Simulation summary

aminated monoclinic HfO2(001), with 3.8 bridging NH2 and 3.8 bridging OH per nm², B atom (bonded to 3 Cl, and to O of the surface) of intact adsorbed BCl3, coverage 0.95 per nm² by HSE06 ΔSCF on r2SCAN+rVV10 geometries (remark: not checked against measurements; the surface is metastable, as it has a lower form) -> core-level B 1s binding-energy shift (relative to B bonded to 3 Cl in gaseous BCl3) -2.74 eV
(101)-oriented alpha-cristobalite SiO2 with 4.9 Q3 Si-OH surface sites per nm², band of the O-H stretch of weakly hydrogen-bonded OH bonded to Si (the lower in wavenumber of 2 such; one mode per cell) at the reacting site after the step O-H* + BCl3 → O-BCl2* + HCl, 1.6 nm² per periodic cell by r2SCAN+rVV10 (remark: such values missed their lab check in r2SCAN+rVV10; the product may have lower forms) -> harmonic wavenumber 3689 cm-1, harmonic wavenumber with D in place of H 2688 cm-1